Crystal & Space group & Case & Functional & Remark & Surface formation energy [J/m²] \\
\hline
ordered Zr$_{0.5}$Ti$_{0.5}$Si & Pmc2$_1$ & (010) surface, 15.5-Å-thick slab & DFT (PBE) & - & 2.28 \\
PtTe & P6$_3$/mmc & (10$\bar{1}$0) surface, 11.0-Å-thick slab & r2SCAN meta-GGA & doubtful: it includes the strain energy of another functional's geometry & 0.35 \\
Pb$_4$SnS$_3$Te$_2$ & I4mm & (010) surface, 9.3-Å-thick slab & r2SCAN meta-GGA & - & 0.18 \\
ordered Cd$_{0.2}$Zn$_{0.8}$S & R3m & (11$\bar{2}$0) surface, 7.7-Å-thick slab & PET-OMAD-S+D3(BJ) (machine-learned potential) & - & 0.69 \\